{"formula": "SnCu2Au2(100) surface", "sg": "P4/mbm, no. 127", "case": "10.4 Å thick", "xc": "r2SCAN", "DOS near EF (about ±0.2 eV) [states/eV per atom]": 0.300}
{"formula": "Sn4Au3Ba2Ge", "sg": "P-4m2, no. 115", "case": "neutral vacant barium site (Va_Ba), 30-atom supercell, referenced to the pure elements", "xc": "r2SCAN", "E_f [eV]": 3.64}
{"formula": "SrHN(010) surface", "sg": "Cmcm, no. 63", "case": "12.6 Å thick", "xc": "HISS", "theoretical electronic band gap [eV]": 2.15}
{"formula": "In3Te2(11-20) surface", "sg": "R-3m, no. 166", "case": "4.3 Å thick", "xc": "PBEsol", "work function [eV]": 4.76}
{"formula": "silver gallium disulfide(100) surface", "sg": "Pmn21, no. 31", "case": "7.8 Å thick", "xc": "PBEsol", "E_surf [J/m2]": 0.25}
{"formula": "VP2O7", "sg": "P1, no. 1", "xc": "RS-DDH", "theoretical maximum bandgap in the neighbourhood of the Fermi energy [eV]": 6.087, "theoretical gap between the highest occupied and lowest unoccupied levels [eV]": 6.087, "maximum spin magnetic moment on a single atom [μB]": 0.787}
{"formula": "Ga2MgGeO6", "sg": "C2/c, no. 15", "xc": "HSE06", "average volume per atom [Å3/atom]": 11.9}
{"formula": "SnTa4C2P(11-20) surface", "sg": "P-6m2, no. 187", "case": "4.9 Å thick", "xc": "PBEsol", "E_surf [J/m2]": 2.52}